Calculated properties

amorphous gallium zinc oxide with an atomic Ga:Zn ratio of 1:1, O atom (bonded to 2 Ga and 2 Zn; to 2 Ga and 1 Zn without the defect; 2.50 Å from the defect) at an O vacancy with one H 2.2 Å away (charge -1; as H on metal; the missing O was bonded to 1 Ga and 3 Zn; the metals nearest to the vacant site are Ga at 1.5 Å, Zn at 1.7 Å, Zn at 1.8 Å, Zn at 2.0 Å and Ga at 3.3 Å) by r2SCAN (remark: such values missed their lab check; a learned potential made the glass; metals trap two of the electrons) -> ¹⁷O quadrupole coupling C_Q (eQV_zz/h) 4.94 MHz, electric-field-gradient (EFG) asymmetry η 0.88
bare Ru(0001), surface Ru atom (bonded to 9 Ru, and to 2 C of the adsorbate; 0.1 Å above the adsorbate-free surface's top heavy atom) beside intact adsorbed 2,2,6,6-tetramethyl-3,5-heptanedione (enol), coverage 0.63 per nm² by PBEsol ΔSCF on r2SCAN+rVV10 geometries (remark: its lab check passed, but had no case like this) -> Ru 3d5/2 BE (vs. E_F, one-point calibration to experiment) 279.71 eV, ΔE_B(Ru 3d5/2) relative to the substrate line -0.29 eV
4H-silicon carbide (P6₃mc), substitutional Mo on the Si site, 4H, Si(k) site, charge state +1, 1 unpaired electron by r2SCAN (remark: rough, as its electronic state depends on the k-points) -> d_Mo–C (3 nearest C) 1.99 angstrom, stretching force constant between molybdenum and each of its 3 nearest carbon atoms 14.1 eV/Å², Mo–C distance (4th nearest C atom) 2.01 angstrom, Mo–C stretching force constant for the 4th nearest C atom 12.6 eV/Å²
monoclinic hafnium oxide (P2₁/c), Mg-H pair (Mg_Hf–Hᵢ), M_tot = 1 μ_B at q = -2, M_tot = 0 μ_B at q = -3, metastable state at q = -2 by HISS (remark: one charge is never the lowest (negative U); the pair isn't bound at some charges; one vibration describes it poorly; the carrier changes its orbital on the way; such barriers missed their lab check, and real ones can be far lower) -> ΔE_b for electron capture, q = -2 (classical, from potential energy curves along the configuration coordinate) 0.33 eV, activation barrier for capture of an electron at charge -2, Marcus model 0.00 eV
zinc-blende InP (F-43m), Se on P's site next to a vacancy of P, charge +1, spin 1/2, about C1 symmetry, nucleus: P with 4 In at 2.55 to 2.56 Å, 2.55 Å from the atom with the most spin by HSE06 (remark: this charge is never the stable one; the isotropic part lacks core polarization) -> eigenvalue of A(³¹P) closest to zero 106 MHz, ³¹P principal hyperfine coupling constant (intermediate in magnitude) 108 MHz, largest-magnitude principal value of the ³¹P hyperfine tensor 172 MHz
W_Zn with added H near the a-Al₂O₃/a-InGaZn₄O₇ interface, z = 2.7 Å into amorphous InGaZn₄O₇, with z = 0 at interface 1 by TASK (remark: one site in one model; shallow levels aren't counted; includes a wider rearrangement of the stack) -> thermodynamically stable charge state for all Fermi levels in the gap of amorphous InGaZn₄O₇ 5 e
top-layer HfSSe (S-Hf-Se from the bottom) over bottom-layer GaSe, AbbA BcA stacking, stacking notation starts at the bottom, capitals mark anions, common in-plane lattice imposed on the layers by rev-vdW-DF2 with spin-orbit coupling (remark: not checked against measurements) -> energy of the valence band top at the Gamma point measured from the vacuum level above -5.914 eV, contribution of layer 1 from the bottom to the valence band maximum 2 %, contribution of layer 2 from the bottom to the valence band maximum 98 %, conduction band minimum at M relative to the top vacuum level -5.192 eV, fraction of the CBM state localized on layer 1 from the bottom 1 %, fraction of the CBM state localized on layer 2 from the bottom 99 %
clean Cu(110) surface after addition of 8.4 S/nm², recoil ejection of S from the surface, single trajectory, topmost S bonded to 4 Cu atoms of the slab and given 6.292 eV of kinetic energy along the outward normal, 0.72 nm² supercell, T = 0 K by r2SCAN molecular dynamics -> peak magnitude of the restoring force acting on the S recoil 2.62 eV/Å, upward displacement of the S atom at maximum force 1.33 angstrom, outgoing angle θ_out measured from the normal as the S gets clear of the surface 49 degrees, surface-parallel component of the S kinetic energy at escape 0.33 eV, slab kinetic energy at the moment of S escape 0.44 eV, maximum slab-atom displacement d_max as the S clears the surface 0.88 angstrom
an O vacancy near the interface of Si4O5N2 on Si(001), 0.6 Å into the amorphous Si4O5N2 from interface 1 by r2SCAN (remark: one site in one model; shallow levels aren't counted) -> thermodynamically stable charge state across the entire band gap of Si 0.00 e
NH₂/H-terminated Si(100)-(2×1) (one of each per dimer, all NH₂ on the same side of the dimer row), O atom (bonded to 2 Si of the surface; O-surface Si 1.63 to 1.71 Å) of reacted RuO4 (split into ORu (on Si) and 3 × O (on Si)), surface coverage 0.85 nm⁻² by r2SCAN+rVV10 (remark: other products may be lower) -> height relative to the topmost heavy atom of the surface before adsorption -1.0 angstrom
one iridium atom incorporated on the silicon sublattice in the outermost plane of the silicon-terminated (110) face of Mo₃Si by r2SCAN+rVV10 on rescaled rev-vdW-DF2 geometries (remark: the same calculation in rev-vdW-DF2 missed its lab check on pure metals) -> substitution energy of Ir for Si relative to bulk Ir and bulk Si 2.07 eV, impurity segregation energy, E(this site) − E(same site type 3.2 Å deep) 0.93 eV
ordered Ga₀.₂₅Al₀.₇₅P (P-43m), Li interstitial defect, atomically ordered alloy, each species in equilibrium with its pure elemental phase by HSE06 (remark: a lower state may be missing; not checked against measurements) -> defect formation energy with E_F halfway between the VBM and CBM -0.50 eV, preferred defect charge q with the electron chemical potential at mid-gap 1 e, formation energy at the VBM for charge state +1 -1.65 eV
a-InGaZnO (In:Ga:Zn = 10:1:1), In atom (bonded to 6 O; 3.65 Å from the defect) at interstitial H (charge -1; as a hydroxyl; nearest metals In at 2.7 Å, In at 2.8 Å, Zn at 2.9 Å, In at 3.2 Å and In at 3.3 Å) by r2SCAN (remark: such values missed their lab check, which had only other elements; a learned potential made the glass; it may ionize in a larger cell; metals trap two of the electrons, and in HSE06 such forms are almost never as stable as charge +1) -> nuclear quadrupole interaction constant C_Q(¹¹⁵In) 279 MHz, electric-field-gradient (EFG) asymmetry η 0.62
ceria (CeO2) (Fm-3m), Re on Ce's site by HSE06 (remark: spin-orbit coupling matters here, and is left out; less sure for a partly filled d or f shell; r2SCAN misplaces the host's 4f levels; the host's gap may be too narrow) -> (+2/+3) thermodynamic transition level above the valence band edge 2.47 eV, (+2/+3) thermodynamic transition level below the conduction band edge 1.16 eV, (+1/+2) thermodynamic transition level above the valence band edge 2.86 eV, (+1/+2) thermodynamic transition level below the conduction band edge 0.77 eV
AlH(CH₃)₂I* → Al(CH₃)₂I* + H* on Al/Cu-terminated θ-CuAl₂(101) by RPBE//rev-vdW-DF2 (remark: a bond is so stretched that an adsorbate may be little more than its pieces; the barrier may be far too high, as the path may not begin at the reactant's lowest pose; the path may not begin at the reactant's pose; no saddle was found on the path) -> energy of the highest point on the proposed path relative to the adsorbed reactant 0.33 eV
hydroxyl-covered (0001) face of alpha-Al₂O₃ bearing 15.3 bridged OH groups per square nanometre, surface O atom (bonded to 2 Al, and to Al of the adsorbate; accepting an H bond from O; 0.1 Å below the adsorbate-free surface's top heavy atom) beside the adsorbed product of the step O-AlMe(OiPr)* + O3 → O-Al(OiPr)(OOOMe)* (earlier: AlMe2(OiPr) monomer binds at O-H and loses Me as CH4), surface coverage 0.73 nm⁻² by r2SCAN ΔSCF on r2SCAN+rVV10 geometries (remark: its lab check passed, but had no case like this; the product may have lower forms) -> binding energy E_b of the oxygen 1s level with respect to the vacuum level of the surface without adsorbates (calibrated to one measured line) 533.88 eV, ΔE_B(O 1s) relative to the substrate line -0.36 eV, initial-state O 1s chemical shift referenced to the substrate signal -0.72 eV, ΔBE_final(O 1s) vs. substrate peak 0.36 eV
single Ni adatom at a close-packed step on Ni(100) by RPBE (remark: the same calculation in r2SCAN+rVV10 missed its lab check on metal adatoms) -> adsorption energy at the step foot, relative to the free atom (negative = bound) -3.874 eV
a shorted capacitor of polar (Pca21) Hf0.5Zr0.5O2 (001) between Ti-ended TiN(111) electrodes, 8 cation planes thick, ordered alloy, rock-salt TiN strained to fit the film, abrupt single-domain model, polarization counted from cubic fluorite, with Al in place of the metal of the electrode's first plane at its top interface, polarized away from the top interface by r2SCAN+rVV10 (remark: not checked against measurements; the film became distorted at an interface) -> electric field in the film perpendicular to the interfaces (positive in the polarisation direction) -2.5 MV/cm
reaction HfF₄(g) + SiHCl₃(g) → Hf(SiCl₃)F₃(g) + HF(g) by ωB97X-D3(BJ) -> length of the newly formed H–F bond in the second product 0.93 angstrom, BO_Mayer(H–F) of the new bond in product 2 0.97
gas-phase ligand exchange PtH(MeCp)(CH3)2 + AlH3 → PtH2(MeCp)(CH3) + AlH2(CH3) by PBE0-D3(BJ)//ωB97X-D3(BJ) (remark: not checked against measurements) -> H(TS) − ΣH(isolated starting reactants) at 298 K for step 2 of 2 on the singlet path -36.6 kJ/mol
amorphous indium gallium oxide with an atomic In:Ga ratio of 1:1, In atom (bonded to 6 O at 2.06 to 2.42 Å), defect-free, melt-quenched sample 5 by HSE06 on r2SCAN geometries (remark: such values missed their lab check, which had only other elements; a learned potential made the glass) -> nuclear quadrupole interaction constant C_Q(¹¹⁵In) -103 MHz
IGZO (P2/m), Li-Mg pair (Li_Zn–Mg_Zn), Ga and Zn ordered in rows, charge +1, spin 1, about Cs symmetry, nucleus: Zn with 4 O at 1.96 to 2.04 Å, 2.04 Å from the atom with the most spin, mean of 2 alike by HSE06 -> eQV_zz/h (⁶⁷Zn) 14.6 MHz, EFG asymmetry (V_xx − V_yy)/V_zz 0.44, integrated spin magnetization in the atom's Voronoi volume -0.002 electrons, l = 0 projected spin population in the atom's PAW sphere -0.003 electrons, net p-electron spin within the atom's projector augmented-wave sphere -0.005 electrons, N_d↑ − N_d↓ in the atom's PAW sphere 0.006 electrons
BCl₃ on an AlN(0001) slab with 75% as many F as top Al atoms, undissociated, 1.00 molecules/nm² by r2SCAN+rVV10 (remark: the slab has an unscreened polarization field; a bond of the surface opens) -> shortest interfacial Cl-Al bond, adsorbate Cl to substrate Al 2.30 angstrom, shortest interfacial B-F bond, adsorbate B to substrate F 1.46 angstrom, maximum change in B–Cl bond length upon adsorption 0.197 angstrom
gaseous IrBr(CO)2 by ωB97X-D3(BJ) -> permanent electric dipole moment (μ) 1.43 D